Computed values

HSE06 + Boltzmann transport with a constant mean free path run on ZrOsGe [#189], structure optimized with r2SCAN (remark: not checked against measurements) finished: three-axis average of the transverse orbital MR at a field-mean free path product of 100 T nm = 1.5 %, three-axis average of the transverse orbital MR at a field-mean free path product of 1000 T nm = 48 %, orbital LMR at B × MFP = 100 T nm (mean of three axes) = 0.57 %, orbital LMR at B × MFP = 1000 T nm (mean of three axes) = 11 %
RPBE//rev-vdW-DF2 run on reaction Ru(PhEt)(chd)* → Ru(cyclo[CH2CHCHCHCHCH])(PhEt)* + H* on Ru(0001) precovered with 7.5 O per nm², 1.59 nm² cell, PhEt: ethylbenzene, chd: 1,3-cyclohexadiene (remark: the top lies below the separated reactants or products) finished: ΔE_TS relative to the clean surface (gas-phase reference for both) = -0.20 eV
RPBE//rev-vdW-DF2 run on Ta3B4 [#71] (remark: not checked against measurements) finished: harmonic formation enthalpy at 298 K = -0.773 eV/atom
r2SCAN+rVV10 run on clean W(110) surface, reaction RuCpEt(CO)2 → C9H9O2Ru* + H* (by C-H scission; RuCpEt(CO)2 = dicarbonyl(cyclopentadienyl)(ethyl)ruthenium), 1.13 nm² surface unit cell finished: C–H separation at the saddle point for the bond that breaks = 1.52 Å, lower bound on the imaginary frequency of the transition state = 827 1/cm, ZPE contribution to the energy of the transition state measured from the separated reactants = -0.20 eV
r2SCAN meta-GGA run on AlN [#186], ordered B-for-Al substitution (1 per 6 Al sites), wurtzite, charge-neutral Al5BN6 supercell, space group P31m, (10-10)[-12-10] shear, other stress components relaxed finished: d(B–N) of the most stretched bond at shear strain γ = 17.5% = 1.791 Å, d(B–N) of the most stretched bond at shear strain γ = 19.2% = 1.852 Å, d(B–N) of the most stretched bond at shear strain γ = 20.1% = 1.897 Å
optB88-vdW//r2SCAN+rVV10 run on H-terminated Si0.5Ge0.5(100)-(2×1) (one H per dimer atom), reaction Ge-H* + SiH4 → Ge-SiH3* + H2, 1.22 nm² surface unit cell (remark: not checked against measurements; one random arrangement of the alloy) finished: reaction energy to the adsorbed products, relative to the separated reactants = -0.41 eV, ΔE_rxn (separated reactants → separated products) = -0.36 eV, product desorption energy = 0.05 eV
r2SCAN meta-GGA run on CoSi [#198] finished: mean net atomic charge of Co from Bader (QTAIM) analysis = -0.54 e, mean net atomic charge of Si from Bader (QTAIM) analysis = 0.54 e
HSE06 hybrid DFT run on Al2O3 on Al0.25Ga0.75N(0001), O atom (bonded to 4 Al at 1.85 to 1.97 Å; 2.2 Å from the defect's centre; 2.6 Å into the amorphous Al2O3 from the interface at the Ga face (0001) of Al0.25Ga0.75N) at an O vacancy (charge 0; 0.8 Å into the amorphous Al2O3 from the interface at the Ga face (0001) of Al0.25Ga0.75N) in a stack (remark: one small model of the interface; the glass has partly ordered) finished: IAO-derived net atomic charge q(O) in the ground state = -0.86 e
LC-ωPBE-D3(BJ)/SMD//B3LYP-D4 run on aqueous Si-N bond rupture in the Si(OSiH3)2(NH2)-NHSiH3 cluster model of Si oxynitride with F⁻ as the etching species, extra explicit waters: 3, etchant: 1 M, mechanism: associative (remark: this method missed its lab check) finished: free energy of the pre-reaction complex with respect to the isolated reactants at 25 °C = 35.4 kJ mol⁻¹, free energy of the Si–F bond-forming transition state TS1 relative to the isolated reactants at 25 °C = 48.7 kJ mol⁻¹, ΔG for forming the first intermediate, an adduct, from the separate reactants at 25 °C = 34.2 kJ mol⁻¹, relative Gibbs energy of TS2 (hydrogen transfer, 25 °C, separated reactants as zero) = 53.5 kJ mol⁻¹, Gibbs free energy change from the separated reactants to the second intermediate, an adduct, at 25 °C = 48.5 kJ mol⁻¹, Gibbs energy at 25 °C of the third activated complex (formation of the Si–O bond and transfer of hydrogen) taking the separated reactants as zero = 89.3 kJ mol⁻¹
scalar-relativistic r2SCAN run on isolated He⁰–F⁰ atom pair, positive sign corresponds to δ+ on F, lowest electronic state obtained finished: dipole moment μ at an interatomic distance of 0.6 Å = 2.83 D, dipole moment μ at an interatomic distance of 0.7 Å = 2.31 D, dipole moment μ at an interatomic distance of 0.8 Å = 1.05 D, dipole moment μ at an interatomic distance of 0.9 Å = -0.18 D, dipole moment μ at an interatomic distance of 1 Å = -0.69 D, dipole moment μ at an interatomic distance of 1.1 Å = -0.80 D
r2SCAN ΔSCF on r2SCAN+rVV10 geometries run on a-SiO2 (4.1 OH/nm²), O atom (in C3H6O; bonded to C, and to Si of the surface; accepting an H bond from O) of reacted acetone (inserted into a surface Si-O bond), coverage = 0.69/nm2 (remark: not checked against measurements; one small patch, and a learned potential made the glass; the surface is metastable, as it has a lower form; other products may be lower) finished: core-level O 1s binding-energy shift (relative to O bonded to C in gaseous acetone) = 0.63 eV, initial-state part of the O 1s shift (relative to O bonded to C in gaseous acetone) = 1.74 eV, final-state (screening) part of the O 1s shift (relative to O bonded to C in gaseous acetone) = -1.11 eV
rev-vdW-DF2 on r2SCAN+rVV10 geometries run on hydrogenated amorphous silicon carbide (SiC:H) with 42% H (modelled as Si40C44H60), reaction Si-Si + H2 → Si-H + H-Si of one molecule with one Si-Si bond, lowest found in a search over such bonds (remark: the same calculation in r2SCAN+rVV10 missed its lab check on reaction energies; the glass is a bond-switching model) finished: overall reaction energy from the free gas molecule and guest-free glass to the product (negative if downhill) = -0.63 eV
ωB97X-D3(BJ) run on an intermediate of the gas-phase ligand exchange Cu(P(CH3)3)Cp + AlH3 → CuH(P(CH3)3) + AlH2Cp, singlet, with both the old and the new bonds finished: d(Al–C) for the bond formed by the reaction = 2.12 Å, Al-C MBO (bond formed on reaction) = 0.77
LAK on r2SCAN geometries run on amorphous InGaZnO4, O atom (bonded to 1 In and 2 Ga; 3.09 Å from the defect) at an O vacancy holding one H (charge +1; as H on metal; the missing O was bonded to 3 In and 1 Ga; nearest metals In at 2.1 Å, In at 2.2 Å, Ga at 2.3 Å, In at 2.3 Å and Ga at 3.3 Å) (remark: such values missed their lab check; a learned potential made the glass) finished: NQCC C_Q for ¹⁷O = 2.79 MHz
HSE06 hybrid DFT run on wurtzite Al0.75Sc0.25N:Zr with 6.25% cation-site substitution and 2.08% of cation sites vacant for charge compensation, zero stress, one Al32Sc12Zr3N48 special quasirandom structure (SQS), single-domain (remark: not checked against measurements) finished: elastic stiffness C11 = 306 GPa, elastic stiffness C12 = 152 GPa, elastic stiffness C13 = 127 GPa, elastic stiffness C33 = 215 GPa, elastic stiffness C44 = 108 GPa
RPBE//r2SCAN+rVV10 run on Si(110), with one H on each top Si atom, after adsorbing 3.2 H per nm², removal of one surface atom as SiH2(g), 1.25 nm² cell (remark: not checked against measurements; a rebuilt layer, which a real surface needn't reach; an upper bound) finished: E_rem, lowest value among the sites found, any ligands sourced from the surface = 2.38 eV